[optB88-vdW//rev-vdW-DF2] MoO2(acac)2 adsorbed on Mo(110) precovered with 9.1 CO per nm², 1.75 nm² cell, acac: acetylacetonate (remark: the same calculation in rev-vdW-DF2 missed its lab check on clean surfaces): adsorption energy E_ads (negative = bound) = -3.94 eV